First-principles data

At the vdW-DF2 level, triclinic Li2TaNb5O16 (P1) shows an E_form of -3.1 eV/atom.